First-principles data

Within r²SCAN+rVV10, barium bismuth ruthenium oxide (BaBi₂Ru₈O₂₄) (space group R-3) is found to have an interlayer sliding barrier of 2.17 meV Å⁻².